Relaxed structures from a DFT study of the aqueous equilibrium [Pt(NH3)(OH)4(H2O)] + NH3 ⇌ [Pt(NH3)2(OH)4] + H2O

They can include metastable forms and fragments. Learned potentials proposed many of the starting structures.

A dissolved species (10 H, 2 N, 4 O and 1 Pt atoms, singlet), relaxed in B3LYP-D4 in a continuum of water:
17
pbc="F F F"
Pt 0.241 -0.081 -0.211
N -1.649 0.737 -0.425
H -2.379 0.108 -0.076
H -1.742 1.634 0.064
H -1.833 0.904 -1.42
N 0.041 -0.2 1.847
H -0.086 0.724 2.271
H 0.893 -0.611 2.245
H -0.75 -0.79 2.128
O 2.093 -0.821 -0.016
O 0.432 -0.024 -2.205
O -0.53 -1.945 -0.343
O 0.979 1.793 -0.047
H 1.935 1.696 0.08
H 0.919 0.794 -2.392
H 2.012 -1.767 -0.212
H -0.575 -2.152 -1.289

A dissolved species (10 H, 2 N, 4 O and 1 Pt atoms, singlet), relaxed in B3LYP-D4 in a continuum of water:
17
pbc="F F F"
Pt -0.001 0.001 -0.001
N -1.461 0.998 1.042
H -1.444 2.002 0.835
H -2.392 0.638 0.81
H -1.317 0.88 2.051
N 1.461 -0.998 -1.04
H 2.271 -0.387 -1.189
H 1.778 -1.827 -0.528
H 1.118 -1.299 -1.958
O 1.169 1.648 0.053
O -0.805 0.634 -1.746
O -1.173 -1.647 -0.06
O 0.799 -0.634 1.743
H -0.958 -2.16 0.734
H 1.481 0.012 1.982
H 0.954 2.158 -0.743
H -1.481 -0.019 -1.985

A dissolved species (10 H, 2 N, 4 O and 1 Pt atoms, singlet), relaxed in B3LYP-D4 in a continuum of water:
17
pbc="F F F"
Pt -0.041 0.123 -0.014
N -1.926 -0.554 -0.463
H -2.469 0.176 -0.934
H -1.875 -1.365 -1.09
H -2.435 -0.837 0.381
N 1.843 0.8 0.434
H 2.488 0.664 -0.351
H 2.22 0.296 1.244
H 1.824 1.799 0.662
O 0.057 -1.11 1.585
O 0.719 -1.243 -1.297
O -0.83 1.554 1.177
O -0.16 1.442 -1.543
H 0.24 0.998 -2.306
H -0.957 1.135 2.043
H 0.04 -2.02 1.253
H 1.262 -1.859 -0.781

A dissolved species (10 H, 2 N, 4 O and 1 Pt atoms, singlet), relaxed in B3LYP-D4 in a continuum of water:
17
pbc="F F F"
Pt 0.083 0.04 -0.032
N 0.713 -1.304 1.388
H 0.894 -0.822 2.275
H 0.011 -2.031 1.559
H 1.581 -1.763 1.094
N -0.542 1.382 -1.453
H 0.027 2.234 -1.437
H -1.52 1.647 -1.296
H -0.473 0.969 -2.389
O -1.854 -0.294 0.441
O 0.012 -1.435 -1.411
O 0.261 1.53 1.326
O 2.008 0.395 -0.542
H 2.226 -0.254 -1.228
H -1.943 -0.195 1.402
H -0.844 -1.874 -1.287
H -0.64 1.776 1.589

A dissolved species with 12 outer waters (34 H, 2 N, 16 O and 1 Pt atoms, singlet), relaxed in B3LYP-D4 in a continuum of water:
53
pbc="F F F"
Pt -0.124 -0.416 -0.056
N -1.899 0.499 -0.557
H -2.687 -0.142 -0.386
H -2.064 1.375 -0.036
H -1.889 0.75 -1.553
N -0.882 -0.745 1.842
H -1.033 0.145 2.338
H -0.237 -1.316 2.402
H -1.774 -1.248 1.798
O 1.625 -1.32 0.443
O 0.578 -0.128 -1.926
O -0.898 -2.2 -0.609
O 0.576 1.393 0.535
H 1.538 1.325 0.673
H 1.432 0.353 -1.874
H 1.845 -1.913 -0.292
H -0.486 -2.46 -1.458
O -0.098 3.445 -1.083
H 0.197 2.683 -0.516
H 0.737 3.807 -1.455
O -2.411 3.306 0.586
H -1.695 3.585 -0.018
H -1.935 3.038 1.403
O -0.787 -4.06 1.356
H -0.783 -3.424 0.592
H -0.038 -3.755 1.911
O 3.389 0.637 0.622
H 4.173 0.47 1.165
H 2.851 -0.206 0.61
O -0.904 1.771 -3.201
H -0.34 1.029 -2.868
H -0.704 2.479 -2.547
O 3.019 1.369 -1.947
H 3.691 1.014 -2.547
H 3.32 1.129 -1.034
O 1.296 -2.733 2.68
H 2.113 -3.006 3.123
H 1.569 -2.249 1.853
O -3.558 -2.003 -0.148
H -3.578 -2.354 0.768
H -2.624 -2.174 -0.428
O 2.379 4.036 -2.212
H 2.691 3.103 -2.116
H 2.994 4.563 -1.68
O 0.627 -2.531 -3.045
H 0.093 -2.502 -3.852
H 0.686 -1.583 -2.736
O -3.197 -3.258 2.373
H -2.294 -3.57 2.1
H -3.059 -2.768 3.197
O -0.865 2.169 2.609
H -0.199 1.957 1.893
H -0.376 2.635 3.304
